First-principles data

Q: What does r2SCAN+rVV10 give for K2NpI6 [R-3]?
A: The volume is 44 Å³/atom.

Q: What does r2SCAN give for TlNi2Se2 [I4/mmm]?
A: The interband ε2 (3 eV) is 7.8 and the interband ε2 (5 eV) is 3.8.